Calculated properties

DFT-r2SCAN run on α-AgAlO2 finished: shear modulus (Hill average) = 63.49 GPa, Young's modulus (Hill average) = 170.0 GPa, elastic constant C11 = 322.3 GPa, elastic constant C12 = 91.00 GPa, elastic constant C13 = 67.26 GPa
HISS run on Rb3CrO3F3 in R3, on the lattice of Rb3MoO3F3 (remark: without LO-TO splitting) finished: top optical phonon = 999 cm-1
DFT (LDA) run on CsO in #64 (remark: doubtful: it includes the strain energy of another functional's geometry) finished: energy of formation = -1.35 eV/atom; vs experiment: Cs2O2 (Immm): formation enthalpy = -120.5 kcal/mol
DFT-PBEsol run on WAlS4 in #65 finished: volume = 18.6 Å³/atom